Simulation summary

Task: estimate the GGA-PBEsol result for a neutral P_{Ga} center (site 1 of 2) in rhombohedral InGa2P3 [R3, rhombohedral] (24-atom supercell, elemental reference states).
Answer: defect formation energy 2.24 eV